First-principles data

| Crystal | Case | Functional | Remark | Result |
|---|---|---|---|---|
| Hf_Co in CoSi2(110) (Co/Si-terminated, site depth 3.8 Å) | relaxed Hf position: off-site | rev-vdW-DF2 | this method missed its lab check on pure metals | substitution energy (Hf taken from solid Hf, Co returned to ferromagnetic solid Co) 2.35 eV |
| Ni in place of one Ti atom 4.2 Å below the TiN(100) surface | - | BEEF-vdW on rescaled rev-vdW-DF2 geometries | the same calculation in rev-vdW-DF2 missed its lab check on pure metals | substitution energy (Ni taken from ferromagnetic solid Ni, Ti returned to solid Ti) 4.29 eV |
| Ta_Si in ScSi(010) (Sc-terminated, site depth 5.4 Å) | lattice constants c < a < b | r²SCAN+rVV10 on rescaled rev-vdW-DF2 geometries | the same calculation in rev-vdW-DF2 missed its lab check on pure metals; run without spin, though it may be magnetic | substitution energy (Ta taken from solid Ta, Si returned to solid Si) 4.16 eV |
| single Mg impurity on a subsurface Ni site 2.0 Å deep in ferromagnetic Ni(111) | - | BEEF-vdW on rescaled rev-vdW-DF2 geometries | the same calculation in rev-vdW-DF2 missed its lab check on pure metals | substitution energy (Mg taken from solid Mg, Ni returned to ferromagnetic solid Ni) -0.29 eV; segregation energy (from the like site 4.0 Å deep, negative if this site is favored) -0.14 eV |